DFT results

Formula, Symmetry, Functional, Result
Co₃Al₉Si, No. 194, r2SCAN, main component V_zz of the EFG tensor at Co -0.98 ×10²¹ V/m²; EFG asymmetry parameter η at the Co site 0.70; magnitude of the Co quadrupole coupling constant 9.94 MHz; highest NQR transition frequency for Co 2.02 MHz; main component V_zz of the EFG tensor at Si -3.44 ×10²¹ V/m²; EFG asymmetry parameter η at the Si site 0.00
Sr₂MgBr₆, No. 14, r²SCAN+rVV10, main component V_zz of the EFG tensor at Sr -3.00 ×10²¹ V/m²; EFG asymmetry parameter η at the Sr site 0.28; magnitude of the Sr quadrupole coupling constant 22.1 MHz; highest NQR transition frequency for Sr 3.66 MHz; main component V_zz of the EFG tensor at Mg 0.60 ×10²¹ V/m²; EFG asymmetry parameter η at the Mg site 0.92
SrMg6In2, P4/mmm, r2SCAN, main component V_zz of the EFG tensor at Sr 1.89 ×10²¹ V/m²; EFG asymmetry parameter η at the Sr site 0.00; magnitude of the Sr quadrupole coupling constant 13.9 MHz; highest NQR transition frequency for Sr 2.32 MHz; main component V_zz of the EFG tensor at In 4.98 ×10²¹ V/m²; EFG asymmetry parameter η at the In site 0.00
Rb₂IF, No. 129, r²SCAN+rVV10, main component V_zz of the EFG tensor at I -1.41 ×10²¹ V/m²; EFG asymmetry parameter η at the I site 0.00; magnitude of the I quadrupole coupling constant 23.4 MHz; highest NQR transition frequency for I 7.03 MHz; main component V_zz of the EFG tensor at F -0.39 ×10²¹ V/m²; EFG asymmetry parameter η at the F site 0.00
KScS₂, No. 166, r2SCAN, main component V_zz of the EFG tensor at K -2.71 ×10²¹ V/m²; EFG asymmetry parameter η at the K site 0.00; magnitude of the K quadrupole coupling constant 3.94 MHz; highest NQR transition frequency for K 1.97 MHz; main component V_zz of the EFG tensor at Sc 0.56 ×10²¹ V/m²; EFG asymmetry parameter η at the Sc site 0.00
SrZn2As2, I4/mmm, r2SCAN, main component V_zz of the EFG tensor at Sr 0.52 ×10²¹ V/m²; EFG asymmetry parameter η at the Sr site 0.00; magnitude of the Sr quadrupole coupling constant 3.84 MHz; highest NQR transition frequency for Sr 0.640 MHz; main component V_zz of the EFG tensor at Zn -0.40 ×10²¹ V/m²; EFG asymmetry parameter η at the Zn site 0.00
Y₃Zr₂Sb₃, No. 193, r²SCAN+rVV10, main component V_zz of the EFG tensor at Y -3.09 ×10²¹ V/m²; EFG asymmetry parameter η at the Y site 0.26; main component V_zz of the EFG tensor at Zr -0.95 ×10²¹ V/m²; EFG asymmetry parameter η at the Zr site 0.00; magnitude of the Zr quadrupole coupling constant 4.05 MHz; highest NQR transition frequency for Zr 1.22 MHz
BaCuMgF7, P21/c, r2SCAN, main component V_zz of the EFG tensor at Ba 5.72 ×10²¹ V/m²; EFG asymmetry parameter η at the Ba site 0.78; magnitude of the Ba quadrupole coupling constant 32.6 MHz; highest NQR transition frequency for Ba 17.9 MHz; main component V_zz of the EFG tensor at Cu -2.05 ×10²¹ V/m²; EFG asymmetry parameter η at the Cu site 0.08
La₄SbPSe₂, No. 10, r²SCAN+rVV10, main component V_zz of the EFG tensor at Sb 1.48 ×10²¹ V/m²; EFG asymmetry parameter η at the Sb site 0.36; magnitude of the Sb quadrupole coupling constant 19.4 MHz; highest NQR transition frequency for Sb 5.69 MHz; main component V_zz of the EFG tensor at P 0.46 ×10²¹ V/m²; EFG asymmetry parameter η at the P site 0.23
HoCr2Al20, Fd-3m, r2SCAN, main component V_zz of the EFG tensor at Ho 0.00 ×10²¹ V/m²; main component V_zz of the EFG tensor at Cr -1.83 ×10²¹ V/m²; EFG asymmetry parameter η at the Cr site 0.00; magnitude of the Cr quadrupole coupling constant 6.65 MHz; highest NQR transition frequency for Cr 3.32 MHz
LiBaTl₄, No. 63, r2SCAN, main component V_zz of the EFG tensor at Li -0.01 ×10²¹ V/m²; main component V_zz of the EFG tensor at Ba -1.35 ×10²¹ V/m²; EFG asymmetry parameter η at the Ba site 0.44; magnitude of the Ba quadrupole coupling constant 7.69 MHz; highest NQR transition frequency for Ba 3.97 MHz
C4H8Cl3MnN, Cmc21, r²SCAN+rVV10, main component V_zz of the EFG tensor at N 1.84 ×10²¹ V/m²; EFG asymmetry parameter η at the N site 0.74; magnitude of the N quadrupole coupling constant 0.911 MHz; highest NQR transition frequency for N 0.853 MHz; main component V_zz of the EFG tensor at Mn -1.11 ×10²¹ V/m²; EFG asymmetry parameter η at the Mn site 0.93
Zr6GeTe2, P-62m, r2SCAN, main component V_zz of the EFG tensor at Ge -8.66 ×10²¹ V/m²; EFG asymmetry parameter η at the Ge site 0.00; magnitude of the Ge quadrupole coupling constant 41.1 MHz; highest NQR transition frequency for Ge 6.84 MHz; main component V_zz of the EFG tensor at Te -0.72 ×10²¹ V/m²; EFG asymmetry parameter η at the Te site 0.00
TiGeO₄, No. 119, r2SCAN, main component V_zz of the EFG tensor at Ti 0.43 ×10²¹ V/m²; EFG asymmetry parameter η at the Ti site 0.00; magnitude of the Ti quadrupole coupling constant 2.58 MHz; highest NQR transition frequency for Ti 0.552 MHz; main component V_zz of the EFG tensor at Ge -0.80 ×10²¹ V/m²; EFG asymmetry parameter η at the Ge site 0.00
K2PaCl4F2, C2/m, r²SCAN+rVV10, main component V_zz of the EFG tensor at K -1.16 ×10²¹ V/m²; EFG asymmetry parameter η at the K site 0.65; magnitude of the K quadrupole coupling constant 1.69 MHz; highest NQR transition frequency for K 0.904 MHz; main component V_zz of the EFG tensor at Cl -3.26 ×10²¹ V/m²; EFG asymmetry parameter η at the Cl site 0.86
AgAuI₂Cl₂, No. 15, r²SCAN+rVV10, main component V_zz of the EFG tensor at Ag -4.84 ×10²¹ V/m²; EFG asymmetry parameter η at the Ag site 0.48; main component V_zz of the EFG tensor at I 72.0 ×10²¹ V/m²; EFG asymmetry parameter η at the I site 0.32; magnitude of the I quadrupole coupling constant 1198 MHz; highest NQR transition frequency for I 352 MHz
SnGeO4, Cmmm, r2SCAN, main component V_zz of the EFG tensor at Sn -2.90 ×10²¹ V/m²; EFG asymmetry parameter η at the Sn site 0.50; main component V_zz of the EFG tensor at Ge 4.19 ×10²¹ V/m²; EFG asymmetry parameter η at the Ge site 0.16; magnitude of the Ge quadrupole coupling constant 19.9 MHz; highest NQR transition frequency for Ge 3.31 MHz
La₂Rh₃, No. 43, r2SCAN, main component V_zz of the EFG tensor at La 8.65 ×10²¹ V/m²; EFG asymmetry parameter η at the La site 0.53; magnitude of the La quadrupole coupling constant 43.1 MHz; highest NQR transition frequency for La 8.97 MHz
C18H12Br2F4N2, P-1, r²SCAN+rVV10, main component V_zz of the EFG tensor at N -9.11 ×10²¹ V/m²; EFG asymmetry parameter η at the N site 0.21; magnitude of the N quadrupole coupling constant 4.50 MHz; highest NQR transition frequency for N 3.62 MHz; main component V_zz of the EFG tensor at Br 85.5 ×10²¹ V/m²; EFG asymmetry parameter η at the Br site 0.08
Ag₂Co₂GeO₆, No. 12, r²SCAN+U, main component V_zz of the EFG tensor at Ge 3.94 ×10²¹ V/m²; EFG asymmetry parameter η at the Ge site 0.39; magnitude of the Ge quadrupole coupling constant 18.7 MHz; highest NQR transition frequency for Ge 3.07 MHz
Y₃Al₂Ge₄, No. 12, r2SCAN, main component V_zz of the EFG tensor at Al 1.12 ×10²¹ V/m²; EFG asymmetry parameter η at the Al site 0.57; magnitude of the Al quadrupole coupling constant 3.97 MHz; highest NQR transition frequency for Al 1.13 MHz
EuPd2Sn2, P4/nmm, r2SCAN, main component V_zz of the EFG tensor at Eu 3.03 ×10²¹ V/m²; EFG asymmetry parameter η at the Eu site 0.06; magnitude of the Eu quadrupole coupling constant 66.1 MHz; highest NQR transition frequency for Eu 19.8 MHz
Nb₂Co₂Pt, No. 127, r2SCAN, main component V_zz of the EFG tensor at Nb -3.26 ×10²¹ V/m²; EFG asymmetry parameter η at the Nb site 0.72; magnitude of the Nb quadrupole coupling constant 25.2 MHz; highest NQR transition frequency for Nb 4.02 MHz; main component V_zz of the EFG tensor at Co 7.78 ×10²¹ V/m²; EFG asymmetry parameter η at the Co site 0.12
Y3NTe3, P21/c, r²SCAN+rVV10, main component V_zz of the EFG tensor at N 0.86 ×10²¹ V/m²; EFG asymmetry parameter η at the N site 0.26; magnitude of the N quadrupole coupling constant 0.424 MHz; highest NQR transition frequency for N 0.345 MHz
CaIn2Sn2, Cmcm, r2SCAN, main component V_zz of the EFG tensor at Ca 0.71 ×10²¹ V/m²; EFG asymmetry parameter η at the Ca site 0.08; magnitude of the Ca quadrupole coupling constant 0.698 MHz; highest NQR transition frequency for Ca 0.150 MHz
Fe₂PtI₈, No. 12, r²SCAN+U+rVV10, main component V_zz of the EFG tensor at Fe 6.78 ×10²¹ V/m²; EFG asymmetry parameter η at the Fe site 0.67
Na₅AgS₃, No. 15, r2SCAN, main component V_zz of the EFG tensor at Ag -3.59 ×10²¹ V/m²; EFG asymmetry parameter η at the Ag site 0.93
Sc₅Ga₂Sn, No. 140, r2SCAN, main component V_zz of the EFG tensor at Ga 4.88 ×10²¹ V/m²; EFG asymmetry parameter η at the Ga site 0.68; magnitude of the Ga quadrupole coupling constant 20.2 MHz; highest NQR transition frequency for Ga 10.9 MHz; main component V_zz of the EFG tensor at Sn 1.93 ×10²¹ V/m²; EFG asymmetry parameter η at the Sn site 0.00
CuMg₁₄CoO₁₆, No. 47, r²SCAN+U, main component V_zz of the EFG tensor at Cu -18.7 ×10²¹ V/m²; EFG asymmetry parameter η at the Cu site 0.89; magnitude of the Cu quadrupole coupling constant 99.5 MHz; highest NQR transition frequency for Cu 55.9 MHz; main component V_zz of the EFG tensor at Co 10.2 ×10²¹ V/m²; EFG asymmetry parameter η at the Co site 0.39
HfZr3Si2, Fmm2, r2SCAN, main component V_zz of the EFG tensor at Hf 7.60 ×10²¹ V/m²; EFG asymmetry parameter η at the Hf site 0.53; magnitude of the Hf quadrupole coupling constant 620 MHz; highest NQR transition frequency for Hf 129 MHz; main component V_zz of the EFG tensor at Si 4.63 ×10²¹ V/m²; EFG asymmetry parameter η at the Si site 0.01
YAg₆Sn₆, No. 71, r2SCAN, main component V_zz of the EFG tensor at Y 3.18 ×10²¹ V/m²; EFG asymmetry parameter η at the Y site 0.05
Cs₂TlTiCl₆, No. 2, r²SCAN+U+rVV10, main component V_zz of the EFG tensor at Ti 8.74 ×10²¹ V/m²; EFG asymmetry parameter η at the Ti site 0.11; magnitude of the Ti quadrupole coupling constant 52.2 MHz; highest NQR transition frequency for Ti 11.2 MHz